DFT results

HSE06 on r²SCAN geometries predicts that an O atom (bonded to 4 In; 2.68 Å from the defect) at an O vacancy (charge +2; the missing O was bonded to 4 In; nearest metals In at 2.3 Å, In at 2.5 Å, In at 2.5 Å, In at 2.7 Å and In at 3.7 Å) in a-In2O3 (remark: such values missed their lab check; a learned potential made the glass) has a quadrupole coupling C_Q of ¹⁷O of 3.03 MHz. r²SCAN gives an O atom (bonded to 3 In; 3.00 Å from the defect) at an O vacancy holding one H (charge +1; as H on metal; the missing O was bonded to 3 In; nearest metals In at 1.9 Å, In at 2.0 Å, In at 2.1 Å, In at 3.6 Å and In at 3.7 Å) in amorphous InZnO_x (In/Zn = 5/1) (remark: such values missed their lab check; a learned potential made the glass) a quadrupole coupling C_Q of ¹⁷O of 5.63 MHz and a field-gradient asymmetry η of 0.48. LAK on r²SCAN geometries gives an O atom (bonded to 2 In and 1 Ga; 2.54 Å from the defect) at an O vacancy holding one H (charge +1; as H on metal; the missing O was bonded to 1 In and 2 Ga; nearest metals In at 1.6 Å, Ga at 1.9 Å, Ga at 3.2 Å, In at 3.2 Å and Ga at 3.3 Å) in amorphous InGaO_x (In/Ga = 2/1) (remark: such values missed their lab check; a learned potential made the glass; includes a lasting rearrangement of the glass) a quadrupole coupling C_Q of ¹⁷O of 5.15 MHz. LAK on r²SCAN geometries predicts that an O atom (bonded to 3 Ga; 2.48 Å from the defect) at an O vacancy holding two H (charge 0; as two H on metals; the missing O was bonded to 1 In and 2 Ga; nearest metals Ga at 2.0 Å, In at 2.0 Å, Ga at 2.4 Å, Ga at 3.0 Å and Ga at 3.2 Å) in amorphous InGaO_x (In/Ga = 1/5) (remark: such values missed their lab check; a learned potential made the glass) has a quadrupole coupling C_Q of ¹⁷O of 4.00 MHz. r²SCAN predicts that an O atom (bonded to 1 Ga and 2 Zn; 3.15 Å from the defect) at an O vacancy holding one H (charge -1; as H on metal; the missing O was bonded to 2 In and 2 Zn; nearest metals Zn at 1.8 Å, Zn at 1.9 Å, In at 2.1 Å, In at 2.6 Å and Zn at 3.7 Å) in amorphous indium gallium zinc oxide with an atomic ratio of In:Ga:Zn = 3:1:1 (remark: such values missed their lab check; a learned potential made the glass; it may ionize in a larger cell; metals trap two of the electrons, and in HSE06 such forms are almost never as stable as charge +1) has a quadrupole coupling C_Q of ¹⁷O of 5.26 MHz and a field-gradient asymmetry η of 0.62. HSE06 on r²SCAN geometries gives an O atom (bonded to 3 In and 1 Ga; 3.47 Å from the defect) at an O vacancy holding two H (charge +2; as one H on metal and a hydroxyl; the missing O was bonded to 4 In; nearest metals In at 2.2 Å, In at 2.2 Å, In at 2.2 Å, In at 2.7 Å and In at 3.8 Å) in amorphous InGaO_x (In/Ga = 3/1) (remark: such values missed their lab check; a learned potential made the glass) a quadrupole coupling C_Q of ¹⁷O of -1.86 MHz. LAK on r²SCAN geometries predicts that an O atom (bonded to 1 Ga and 2 Zn; 3.62 Å from the defect) at interstitial H (charge -1; as H on metal; nearest metals In at 1.8 Å, Ga at 2.2 Å, Ga at 2.5 Å, Ga at 2.7 Å and In at 2.8 Å) in amorphous In-Ga-Zn oxide (In:Ga:Zn = 1:4:1) (remark: such values missed their lab check; a learned potential made the glass; usually not the lowest form at this charge; includes a lasting rearrangement of the glass) has a quadrupole coupling C_Q of ¹⁷O of 3.68 MHz. HSE06 on r²SCAN geometries gives an O atom (bonded to 1 In and 3 Ga; 2.65 Å from the defect) at an O vacancy holding one H (charge -1; as H on metal; the missing O was bonded to 3 In and 1 Ga; nearest metals Ga at 1.9 Å, In at 2.4 Å, In at 2.6 Å, In at 2.7 Å and In at 3.1 Å) in amorphous In-Ga oxide (In:Ga = 1:1) (remark: such values missed their lab check; a learned potential made the glass; it may ionize in a larger cell; metals trap two of the electrons, and in HSE06 such forms are almost never as stable as charge +1; includes a lasting rearrangement of the glass) a quadrupole coupling C_Q of ¹⁷O of -1.65 MHz. r²SCAN gives an O atom (bonded to 1 In, 1 Ga and 1 Zn; 3.42 Å from the defect) at an O vacancy holding two H (charge +2; as one H on metal and a hydroxyl; the missing O was bonded to 1 Ga and 2 Zn; nearest metals Ga at 1.9 Å, Zn at 2.0 Å, Zn at 2.5 Å, Ga at 3.3 Å and Zn at 3.4 Å) in amorphous indium gallium zinc oxide with an atomic ratio of In:Ga:Zn = 1:1:2 (remark: such values missed their lab check; a learned potential made the glass) a quadrupole coupling C_Q of ¹⁷O of 3.72 MHz and a field-gradient asymmetry η of 0.75. r²SCAN gives an O atom (bonded to 3 Ga; 3.99 Å from the defect) at an O vacancy (charge +2; the missing O was bonded to 3 Ga; nearest metals Ga at 1.9 Å, Ga at 2.1 Å, Ga at 2.4 Å, Ga at 3.1 Å and In at 3.3 Å) in amorphous InGaO_x (In/Ga = 1/2) (remark: such values missed their lab check; a learned potential made the glass) a quadrupole coupling C_Q of ¹⁷O of 6.12 MHz and a field-gradient asymmetry η of 0.36. LAK on r²SCAN geometries gives an O atom (bonded to 1 Ga and 3 Zn; 3.93 Å from the defect) at interstitial H (charge -1; as a hydroxyl; nearest metals Zn at 2.4 Å, Zn at 2.5 Å, Ga at 2.6 Å, Zn at 2.7 Å and Ga at 3.2 Å) in amorphous GaZnO_x (Ga/Zn = 1/2) (remark: such values missed their lab check; a learned potential made the glass; the structure isn't a minimum in HSE06; metals trap two of the electrons, and in HSE06 such forms are almost never as stable as charge +1; includes a lasting rearrangement of the glass) a quadrupole coupling C_Q of ¹⁷O of -2.77 MHz. HSE06 on r²SCAN geometries predicts that an O atom (bonded to 3 In; 3.39 Å from the defect) at an O vacancy holding one H (charge -1; as H on metal; the missing O was bonded to 4 In; nearest metals In at 2.0 Å, In at 2.0 Å, In at 2.5 Å, In at 2.5 Å and Zn at 3.4 Å) in amorphous indium gallium zinc oxide with an atomic ratio of In:Ga:Zn = 10:1:1 (remark: such values missed their lab check; a learned potential made the glass; it may ionize in a larger cell; metals trap two of the electrons, and in HSE06 such forms are almost never as stable as charge +1) has a quadrupole coupling C_Q of ¹⁷O of 5.03 MHz. r²SCAN gives an O atom (bonded to 3 Ga; 3.12 Å from the defect) at an O vacancy (charge +2; the missing O was bonded to 2 Ga and 2 Zn; nearest metals Ga at 1.7 Å, Zn at 2.1 Å, Ga at 2.5 Å, Zn at 2.7 Å and Ga at 3.1 Å) in InGaZnO4 (amorphous, low density, 4.75 g/cm³) (remark: such values missed their lab check; a learned potential made the glass; includes a lasting rearrangement of the glass) a quadrupole coupling C_Q of ¹⁷O of 4.58 MHz and a field-gradient asymmetry η of 0.30. r²SCAN gives an O atom (bonded to 1 In, 2 Ga and 1 Zn; 3.69 Å from the defect) at an O vacancy holding two H (charge +2; as one H on metal and a hydroxyl; the missing O was bonded to 2 In and 1 Ga; nearest metals Ga at 1.8 Å, In at 2.1 Å, In at 2.5 Å, Ga at 2.9 Å and Zn at 3.1 Å) in amorphous indium gallium zinc oxide with an atomic ratio of In:Ga:Zn = 2:3:1 (remark: such values missed their lab check; a learned potential made the glass) a quadrupole coupling C_Q of ¹⁷O of -1.38 MHz and a field-gradient asymmetry η of 0.49. r²SCAN gives an O atom (bonded to 2 In and 2 Zn; 2.82 Å from the defect) at interstitial H (charge -1; as H on metal; nearest metals Zn at 1.6 Å, In at 1.9 Å, Zn at 2.2 Å, In at 3.2 Å and In at 3.2 Å) in amorphous InZnO_x (In/Zn = 1/1) (remark: such values missed their lab check; a learned potential made the glass; usually not the lowest form at this charge) a quadrupole coupling C_Q of ¹⁷O of 1.78 MHz and a field-gradient asymmetry η of 0.72. r²SCAN predicts that an O atom (bonded to 1 Ga and 2 Zn; 3.07 Å from the defect) at an O vacancy holding one H (charge -1; as H on metal; the missing O was bonded to 1 Ga and 2 Zn; nearest metals Ga at 1.7 Å, Zn at 2.0 Å, Zn at 2.3 Å, Zn at 2.8 Å and Ga at 3.6 Å) in amorphous GaZnO_x (Ga/Zn = 1/1) (remark: such values missed their lab check; a learned potential made the glass; it may ionize in a larger cell; metals trap two of the electrons) has a quadrupole coupling C_Q of ¹⁷O of 3.63 MHz and a field-gradient asymmetry η of 0.44.